First-principles data

Q: What does r2SCAN+rVV10 give for the band of the bend of OH bonded to Si (mixed with the motion of the slab's own bonds; the higher in wavenumber of 2 such; one mode per cell) at the reacting site before the step O-H* + Si(nPr)Cl3 → O-Si(nPr)Cl2* + HCl on α-cristobalite SiO$_2$(101) surface with 4.9 single silanol groups per nm² (1.6 nm² cell)?
A: The share of the named motion in the band is 71 %.

Task: estimate the ωB97M-V/SMD//B3LYP-D4 result for the fourth transition state in the aqueous cleavage of the Si-N bond of Si(OSiH3)(NH2)2-NHSiH3 (a cluster model of silicon oxynitride) by HF with H3O⁺ (3 further explicit waters, etchant at 1 mol/L, its parts already together, associative path; at this point: H transfer).
Answer: Si-N Wiberg bond order (bond to the leaving group) 0.64, intrinsic atomic orbital charge on the central Si 1.80 e and intrinsic atomic orbital charge on the leaving N -1.16 e

Q: What does transition-state theory on r2SCAN+rVV10 give for a single aluminum adatom on the silicon (100)-(2×1) surface with one hydrogen atom bonded to every dimer atom (remark: this method missed its lab check on barriers; may depend on the cell and k-mesh)?
A: The rate per path of hopping in the easiest direction (25 °C) is 9.1e+10 s⁻¹.

Q: What does rev-vdW-DF2 give for the reaction CHCHCHCH(C)O* + O* → CHCCHCH(C)O* + OH* on the Mo(111) surface (remark: this method missed its lab check)?
A: The activation barrier from the separately adsorbed reactants is 1.66 eV.

Q: What does r2SCAN+rVV10//rev-vdW-DF2 give for the reaction Rh(C2H4)(Cp)* → Rh(Cp)* + C2H4* on Si-terminated MnP-type RhSi(011) (axes b < a < c) (remark: this method puts whole depositions too far uphill)?
A: The reaction energy (each species adsorbed separately) is -0.73 eV.

Q: What does LC-ωPBE-D3(BJ)/SMD//B3LYP-D4 give for the hydrolytic cleavage of the Si–H bond in Si(OH)$_2$F-H in liquid water (3 further explicit waters, in pure water, an alternative to the lowest path found, associative path) (remark: this method missed its lab check)?
A: The Gibbs energy barrier at 25 °C (largest rise from the reactants or any minimum reached first) is 92.9 kJ/mol.

Q: What does PBE0-D3(BJ)//ωB97X-D3(BJ) give for gaseous V(NMe2)2⁺ (triplet, cation of: bis(dimethylamido)vanadium) (remark: the singlet is spin-contaminated, so the true gap is probably about twice this)?
A: The electronic energy of the singlet relative to the triplet is 0.52 eV.

Task: estimate the ωB97M-V/SMD//B3LYP-D4 result for the formation of P(O)(OH)$_2$(OAl(OH)$_2$(H$_2$O)) and Si(OH)$_4$ from H$_3$PO$_4$ and Si(OH)$_3$(OAl(OH)$_2$(H$_2$O)) in water (undissociated molecules at 1 mol/L in pure water, no explicit solvent) (remark: checked against only a few measurements).
Answer: Gibbs energy of reaction at 25 °C -21.4 kJ/mol and electronic energy of reaction -22.0 kJ/mol

Q: What does harmonic transition-state theory on RPBE//rev-vdW-DF2 give for SiH$_4$* dissociation to SiH$_3$* + H* over Si-precovered, Si-terminated CoSi$_2$(111) (16.1 adatoms/nm²) (1.12 nm² cell)?
A: The log10 of the backward rate constant in s⁻¹ (300 °C, per site at unit coverages) is -0.2 and the log10 of the reaction probability per collision from the gas (300 °C) is -9.3.

Task: estimate the ωB97M(2)//PBE0-D3(BJ) result for the gas-phase reaction Cu(NEtMe) → Cu + NEtMe (remark: not checked against measurements).
Answer: bond dissociation enthalpy at 298 K 204.2 kJ/mol

Q: What does RPBE ΔSCF on r2SCAN+rVV10 geometries give for a Pt atom (in C8H13Pt; bonded to 7 C, and to Si of the surface) of reacted Pt(MeCp)Me3 (split into C8H13Pt (on Si) and CH3 (on Si)) on bare NiSi(010), in the setting Pnma, whose b is the shortest axis (coverage 0.89 per nm²) (remark: its lab check passed, but had no case like this; the thin slab distorts; the surface is metastable, as it has a lower form; its calibration, in a metal, may not carry over; other products may be lower; less sure for a transition metal in a compound)?
A: The core-level Pt 4f7/2 binding energy (from the Fermi level, calibrated to one measured line) is 73.10 eV.

Task: estimate the r2SCAN+rVV10 result for cerium-doped tetragonal-phase Hf$_{0.5}$Zr$_{0.5}$O$_2$ (P42/nmc), doping level 12.5% of cation sites (stress-free, one quasi-random Hf14Zr14Ce4O64 cell) (remark: not checked against measurements).
Answer: mean optical permittivity 5.22

Q: What does r2SCAN+rVV10 give for a full inhibitor layer of bis(dimethylamino)dimethylsilane (bound by SiMe2(NMe2)2 + H* → SiC4H12N* + C2H7N) on a-Al$_2$O$_3$ with a surface OH coverage of 7.2 per nm² (1.11 nm² cell, 1.8 molecules per nm²) (remark: one patch of a glass that a learned potential made; the full layer is bonded otherwise than a lone molecule; the slab has a lower form)?
A: The diameter of the widest opening once the most weakly held molecule is removed is 7.0 Å, the fraction of the surface covered by the molecules' van der Waals spheres is 0.73, the diameter of the widest opening is 3.0 Å and the mean height of the molecules' top atoms above the surface is 3.6 Å.

Q: What does transition-state theory on rev-vdW-DF2//r2SCAN+rVV10 give for the reaction N-H* + Ru(PhEt)(Et-chd) → N-Ru(Et-chd)(PhEt·H)* (Ru(PhEt)(Et-chd) = (1-ethyl-1,4-cyclohexadiene)(ethylbenzene)ruthenium) at a full inhibitor layer of butanal (bound by butanal → C4H8O*; 0.9 per nm²) on NH$_2$/NH-terminated amorphous Si$_3$N$_4$ (4.3 NH$_2$/nm², 4.3 NH/nm²) (1.16 nm² cell, gas at 10 Pa) (remark: not checked against measurements; an unconfirmed saddle; its edge-sharing tetrahedra may be unusually reactive; one patch of a glass that a learned potential made; the slab has a lower form; with estimated vibrations)?
A: The log10 of the rate constant of the reaction from the adsorbed state in s⁻¹ (250 °C) is -6.5.

Task: estimate the transition-state theory on optB88-vdW//r2SCAN+rVV10 result for the reaction [C2H3O2]* + HfCp(NMe2)3 → NMe2* + [C2H3O2]Hf(C5H5)(NMe2)2* (HfCp(NMe2)3 = (cyclopentadienyl)tris(dimethylamido)hafnium) at a full inhibitor layer of acetic acid (bound by AcOH → C2H3O2* + ½ H2; 6.7 per nm²) on clean Cu(111) surface (1.48 nm² cell, gas at 10 Pa) (remark: not checked against measurements; a surface atom is drawn up, over an unknown barrier; from a constrained structure, not a true saddle; with estimated vibrations).
Answer: log10 of the rate constant of the reaction from the adsorbed state in s⁻¹ (250 °C) -9.1

Task: estimate the transition-state theory on r2SCAN+rVV10 result for HfCl4 adsorbed on a full inhibitor layer of ethanol (bound by EtOH → C2H5O* + ½ H2; 6.7 per nm²) on bare W(110) (1.48 nm² cell) (remark: not checked against measurements; with estimated vibrations).
Answer: log10 of the rate constant of molecular desorption in s⁻¹ (150 °C) 12.8

Task: estimate the r2SCAN-D4//ωB97X-D3(BJ) result for the gas-phase dissociative ionization e⁻ + Ta(allyl)Cl4 → Ta(allyl)Cl3 + Cl⁺ + 2 e⁻ (remark: not checked against measurements).
Answer: thermochemical threshold energy at 0 K 16.41 eV

Task: estimate the PBEsol on HSE06 geometries result for N on O's site with added H (charge +2; 1.6 Å into the amorphous In3GaZn2O8 from the interface; nearest its centre are H at 0.5 Å, N at 0.5 Å and O at 1.7 Å) in a stack of amorphous HfO2 on amorphous In3GaZn2O8 (remark: atoms' shifts narrowly missed their lab check; one small model of the interface; includes a wider rearrangement of the stack; a lower structure may be missing).
Answer: initial-state O 1s binding-energy shift caused by the defect (one atom 3.0 Å from the defect's centre, the lower in value of 2 sorts there) 0.06 eV, initial-state O 1s binding-energy shift caused by the defect (one atom 3.0 Å from the defect's centre, the higher in value of 2 sorts there) 0.39 eV, initial-state Zn 2p binding-energy shift caused by the defect (one atom 3.1 Å from the defect's centre) 0.21 eV, initial-state O 1s binding-energy shift caused by the defect (one atom 3.1 Å from the defect's centre) 0.10 eV, initial-state O 1s binding-energy shift caused by the defect (one atom 3.2 Å from the defect's centre) 0.64 eV and initial-state In 3d binding-energy shift caused by the defect (one atom 3.4 Å from the defect's centre) 0.40 eV

Q: What does rev-vdW-DF2 give for a pseudomorphic Pd film on Al(111) (remark: the same calculation in r2SCAN+rVV10 missed its lab check on wetting)?
A: The energy per atom to add monolayer 1 from the unstrained bulk metal (negative if it wets) is -0.74 eV, the energy per atom to add monolayer 2 from the unstrained bulk metal is 0.11 eV, the energy per atom to add monolayer 3 from the unstrained bulk metal is 0.10 eV, the change in surface energy from the first monolayer, against the bulk metal is -1.67 J/m², the binding energy per atom of the first monolayer against free atoms (positive if bound) is 4.76 eV and the energy per atom to bury the first monolayer under the substrate's top layer is -0.58 eV.

Task: estimate the RPBE-D3//r2SCAN+rVV10 result for EtOH adsorbed on bare amorphous InGaZnO4 (coverage 0.86 per nm², intact) (remark: not checked against measurements; one small patch, and a learned potential made the glass).
Answer: adsorption energy (negative if bound) -1.45 eV

Q: What does ωB97M-V//ωB97X-D3(BJ) give for gaseous C2H5 (name: ethyl radical) (remark: not checked against measurements; more diffuse functions might bind the anion more; the ion is at best metastable)?
A: The anion vertical detachment energy is 0.17 eV.

Q: What does harmonic transition-state theory on RPBE//rev-vdW-DF2 give for the reaction Mo((CH3)3CN)* → Mo(CH3C(CH2)(CH3)N)* + H* on Mo/N-terminated β-Mo2N(001)?
A: The log10 of the backward rate constant in s⁻¹ (300 °C, per site at unit coverages) is 5.9.

Q: What does r2SCAN-D4/SMD//B3LYP-D4 give for the oxidation of the Ge–H bond in the SiGe cluster model Ge(SiH$_3$)$_2$F–H by HO$_2$⁻ in water (3 further explicit waters, etchant at 1 mol/L, multistep oxidation) (remark: this method missed its lab check; ωB97M-V's barriers for Ge and SiGe are far above those from measured etch rates)?
A: The Gibbs energy barrier at 25 °C (largest rise from the reactants or any minimum reached first) is 71.6 kJ/mol and the log10 of the Eyring rate per bond in s⁻¹ (25 °C, 1 mol/L of etchant) is 0.3.

Q: What does r2SCAN-D4//ωB97X-D3(BJ) give for gaseous Mn(allyl)2 (name: bis(allyl)manganese) (remark: a ground state's spin is unsure)?
A: The electronic energy of the sextet relative to the quartet is 0.30 eV.

Task: estimate the r²SCAN result for Al on the As site in zinc-blende aluminum arsenide (in its lowest form at each charge) (remark: not checked against measurements).
Answer: transition level above valence band (+1/0) 0.54 eV, pressure coefficient of the transition level's height above the valence band (+1/0) -7 meV/GPa and pressure coefficient of the transition level's depth below the conduction band (+1/0) -13 meV/GPa

Task: estimate the r2SCAN+rVV10 result for initially bare AlN(10-10), after adsorbing 6.5 F per nm² (0.93 nm² cell) (remark: a rebuilt layer, which a real surface needn't reach; from a provisional projection).
Answer: mean F-Al ICOHP (added F bonded to 1 Al) -7.46 eV and mean F-Al bond order ICOBI (added F bonded to 1 Al) 0.60

Task: estimate the optB88-vdW//r2SCAN+rVV10 result for the reaction Ru(tmm)(CO)3 → Ru(tmm)(CO)2* + CO (Ru(tmm)(CO)3 = tricarbonyl(trimethylenemethane)ruthenium) at a full inhibitor layer of bis(dimethylamino)dimethylsilane (bound by SiMe2(NMe2)2 + H* → SiC4H12N* + C2H7N; 3.1 per nm²), less one molecule per cell, on amorphous Ta2O5 with 4.7 OH per nm² (1.27 nm² cell) (remark: not checked against measurements; one patch of a glass that a learned potential made; other bonds change too; the slab has a lower form).
Answer: transition-state energy (relative to the separated reactants) 1.02 eV, activation barrier (from the adsorbed state) 1.71 eV, shift of the transition-state energy by the inhibitor (inhibited less uninhibited surface, each at its best site) 0.47 eV, reaction energy (from the separated reactants to the adsorbed products) 0.69 eV and reaction energy (from the separated reactants to the separated products) 0.92 eV

Task: estimate the DD-RSH-CAM result for As on O's site in tetragonal BaTiO3 (P4mm) (on the 1b site with 2 Ti neighbours at a mean 2.05 Å) (remark: the perfect host is probably unstable at 0 K; a further charge may be stable; this method missed its lab check).
Answer: highest stable charge 5 e and lowest stable charge -1 e

Q: What does RPBE//r2SCAN+rVV10 give for the reaction O-Sn(NMe2)3* + H2O → O-Sn(NMe2)2(OH)* + HNMe2 (co-reactant's ligand exchange; following O-H* + Sn(NMe2)4 → O-Sn(NMe2)3* + HNMe2; the grafted Sn is bonded to one O and one OH of the surface) on hydroxylated rutile SnO$_2$(110) with 4.7 terminal OH and 4.7 μ-OH per nm² (1.29 nm² cell) (remark: r2SCAN+rVV10 missed its lab check on barriers; a barrierless path may exist; a lower path may exist; sensitive to the slab's thickness)?
A: The activation barrier (from the adsorbed state) is 0.98 eV, the transition-state energy (relative to the separated reactants) is 0.71 eV and the reverse barrier (from the adsorbed products) is 0.60 eV.

Q: What does HSE06 on r2SCAN geometries give for an O atom (bonded to 3 In; 3.09 Å from the defect) at interstitial H (charge -1; as H on metal; nearest metals Zn at 1.6 Å, In at 1.9 Å, In at 2.4 Å, In at 3.1 Å and In at 3.2 Å) in amorphous indium gallium zinc oxide with an atomic ratio of In:Ga:Zn = 4:2:3 (remark: such values missed their lab check; a learned potential made the glass; usually not the lowest form at this charge; includes a lasting rearrangement of the glass)?
A: The quadrupole coupling C_Q of ¹⁷O is 4.08 MHz.

Q: What does r²SCAN give for cadmium telluride (CdTe) (F-43m, #216) (in tension along [111], other stresses relaxed)?
A: The transverse strain (perpendicular to the load and to [1-10], at 15% tensile strain) is -2.8 %, the transverse strain (perpendicular to the load and to [1-10], at 15.7% tensile strain) is -2.8 %, the transverse strain (perpendicular to the load and to [1-10], at 16.2% tensile strain) is -2.8 %, the transverse strain (perpendicular to the load and to [1-10], at 16.9% tensile strain) is -2.7 % and the transverse strain (perpendicular to the load and to [1-10], at 17.5% tensile strain) is -2.6 %.

Task: estimate the PBEsol on r2SCAN+rVV10 geometries result for anatase-phase TiO$_2$ with 2 Lu substituted for Ti and 1 O atom removed in a cell of 16 formula units (lowest arrangement found, stress-free, space group P1, the ideal anatase cell's axes a ≤ b) (remark: not checked against measurements).
Answer: mean Born effective charge of O along a -3.11 e, mean Born effective charge of O along b -2.92 e and mean Born effective charge of O along c -2.71 e